First-principles data

KLi2As (space group Pmmn) by r2SCAN+SOC → valence spin splitting 0.00 meV, valence spin splitting coefficient α 0.00 eV Å, conduction spin splitting 0.00 meV, conduction spin splitting coefficient α 0.00 eV Å
KMnBr$_{2}$Cl (space group #123) by r2SCAN+U+rVV10 → calculated least direct gap 4.11 eV